C at the O position next to Sr at the Zr position in monoclinic ZrO₂ (charge -1, spin 1/2, on the O site with 3 Zr at a mean 2.09 Å, about C1 symmetry, nucleus: Zr with 7 O at 2.05 to 2.27 Å, 3.13 Å from the atom with the most spin) was studied in DD-PBE0 on HSE06 geometries (remark: the isotropic part lacks core polarization), where its axial ⁹¹Zr hyperfine coupling b (A∥ = a + 2b) equals -2.08 MHz.